| Formula | Space group | Functional | Result | experimental value |
|---|---|---|---|---|
| Ac2NiCoO6 | R-3 | r2SCAN+U shifted to the HSE06 gap | RI at 589 nm (polarization ⊥ c) 2.83; refractive index along the c axis at 589 nm 2.82 | - |
| MgInBr₃ | Pnma | r2SCAN+rVV10 shifted to the HSE06 gap | refractive index along the a axis at 589 nm 2.27; refractive index for 589 nm light polarised parallel to the b-axis 2.30; refractive index along the c axis at 589 nm 2.20 | - |
| NiCo₃O₈ | C2/m | r2SCAN+U shifted to the HSE06 gap | refractive index at 589 nm in a direction 50° from the a axis 3.14; refractive index for 589 nm light polarised parallel to the b-axis 3.15; n(589 nm) at 16° from c 3.19 | - |
| AgSbO(SeO₃)₂ | Cmcm | r2SCAN+rVV10 shifted to the HSE06 gap | refractive index along the a axis at 589 nm 1.93; refractive index for 589 nm light polarised parallel to the b-axis 2.10; refractive index along the c axis at 589 nm 2.09 | - |
| KMoO₂F₃ | Imma | r2SCAN shifted to the HSE06 gap | refractive index along the a axis at 589 nm 1.85; refractive index for 589 nm light polarised parallel to the b-axis 1.58; refractive index along the c axis at 589 nm 1.70 | - |
| KP₂HS₆ | C2/c | r2SCAN+rVV10 shifted to the HSE06 gap | n(589 nm) at 20° from c 2.15; refractive index for 589 nm light polarised parallel to the b-axis 2.18; refractive index at 589 nm in a direction 42° from the a axis 2.38 | - |
| K2CeBr4Cl2 | C2/m | r2SCAN+rVV10 shifted to the HSE06 gap | refractive index at 589 nm in a direction 26° from the a axis 1.88; n(589 nm) at 10° from c 1.97; refractive index for 589 nm light polarised parallel to the b-axis 1.98 | - |
| Fr₅AgO₂Se | P4/mmm | r2SCAN+rVV10 shifted to the HSE06 gap | RI at 589 nm (polarization ⊥ c) 2.03; refractive index along the c axis at 589 nm 2.10 | - |
| C₁₃H₂₀N₂O₅ | C2/c | r2SCAN+rVV10 shifted to the HSE06 gap | n(589 nm) at 18° from c 1.58; refractive index for 589 nm light polarised parallel to the b-axis 1.67; refractive index at 589 nm in a direction 46° from the a axis 1.71 | - |
| CaNi(AsO4)(OH) | P212121 | r2SCAN+U shifted to the HSE06 gap | refractive index along the a axis at 589 nm 1.82; refractive index for 589 nm light polarised parallel to the b-axis 1.81; refractive index along the c axis at 589 nm 1.84 | refractive index = 1.77 (nickelaustinite, at 589 nm, least principal value, natural, contains some Cu, Zn, Fe, Mg, Co) |
| Rb₄Y₃PuO₈ | R3̄m | r2SCAN shifted to the HSE06 gap | RI at 589 nm (polarization ⊥ c) 1.99; refractive index along the c axis at 589 nm 1.91 | - |
| Na₂P₂S₆ | P2₁/m | r2SCAN shifted to the HSE06 gap | refractive index for 589 nm light polarised parallel to the b-axis 2.03; refractive index at 589 nm in a direction 34° from the a axis 2.21; n(589 nm) at 33° from c 2.28 | - |